Computed values

FeGa4 (space group Im-3m) was studied in MACE-MPA-0 (machine-learned potential), where its bulk modulus equals 92 GPa.
Within PBEsol, Hf1 O6 Pb2 Zr1 (space group R3m) is found to have a bulk modulus of 138 GPa.